Computed values

We ran r2SCAN+U shifted to the HSE06 gap on Na3VBO7P [P2_1/m] and found that its n(589 nm) at 28° from the a axis is 1.62, its nb(589 nm) is 1.62 and its 589 nm refractive index for polarization 27° off the c-axis is 1.71.
When VMg3N3 [Cmcm] is calculated with r2SCAN shifted to the HSE06 gap, the n (E ∥ a, λ = 589 nm) is 2.77, the nb(589 nm) is 2.57 and the nc(589 nm) is 3.31.
When C32H28CuN4O8 [P-1] is calculated with r2SCAN+rVV10 shifted to the HSE06 gap, the refractive index for 589 nm light polarised at an angle of 26° to the b-axis is 1.60, the refractive index approximately perpendicular to (001) at a wavelength of 589 nm is 2.99 and the n(589 nm) at 31° from the a axis is 3.07.
We ran r2SCAN+U shifted to the HSE06 gap on MnV3Sb2P6O24 [P1] and found that its 589 nm refractive index for polarization 65° off the c-axis is 1.82, its 589 nm refractive index for polarization 39° off the c-axis is 1.85 and its n(589 nm) at 22° from the a axis is 1.98.
We ran r2SCAN shifted to the HSE06 gap on GaFrO2 [Ima2] and found that its n (E ∥ a, λ = 589 nm) is 1.86, its nb(589 nm) is 1.87 and its nc(589 nm) is 1.87.
We ran r2SCAN shifted to the HSE06 gap on Ta2Pr2O7Cl2 [C2/m] and found that its refractive index approximately perpendicular to (001) at a wavelength of 589 nm is 2.11, its n(589 nm) at 7° from the a axis is 2.12 and its nb(589 nm) is 2.14.
We ran r2SCAN shifted to the HSE06 gap on CuBiIO6 [C2/c] and found that its 589 nm refractive index for polarization 13° off the c-axis is 2.16, its n(589 nm) at 15° from the a axis is 2.23 and its nb(589 nm) is 2.26.
When RbNpNbO6 [Imma] is calculated with r2SCAN shifted to the HSE06 gap, the n (E ∥ a, λ = 589 nm) is 2.21, the nb(589 nm) is 2.17 and the nc(589 nm) is 2.16.
When BiCd4O10B3 [Cm] is calculated with r2SCAN shifted to the HSE06 gap, the 589 nm refractive index for polarization 12° off the c-axis is 1.98, the nb(589 nm) is 2.00 and the n(589 nm) at 22° from the a axis is 2.03.
When Cr3Tl2LiF12 [C2] is calculated with r2SCAN+U shifted to the HSE06 gap, the 589 nm refractive index for polarization 57° off the c-axis is 1.61, the nb(589 nm) is 1.61 and the n(589 nm) at 21° from the a axis is 1.65.
When Au2BaTe2 [Pnma] is calculated with r2SCAN+rVV10 shifted to the HSE06 gap, the n (E ∥ a, λ = 589 nm) is 4.50, the nb(589 nm) is 3.55 and the nc(589 nm) is 4.34.
We ran r2SCAN+rVV10 shifted to the HSE06 gap on Mn3Rb2S4 [Ibam] and found that its n (E ∥ a, λ = 589 nm) is 2.24, its nb(589 nm) is 2.23 and its nc(589 nm) is 2.12.